{"compound": "phosphosilicate glass (PSG) with P:Si = 1:8 (Si32P4O74 model)", "system": "reaction P-O + NH3 → P-NH2 + H-O of one molecule with one P-O bond, product of attack on P bonded to 4 O at one representative 1.57 Å bond, leaving O bonded to 1 P and 1 Si, 134° bond angle at that O", "method": "r2SCAN+rVV10", "remark": "the glass is a bond-switching model; other bonds change too", "atoms-in-molecules (AIM) charge on the P undergoing attack [e]": 3.75, "leaving O Bader charge [e]": -1.44, "net atomic charge of the molecule's N from Bader analysis [e]": -1.71, "partial charge (Bader) on the transferred H [e]": 0.63}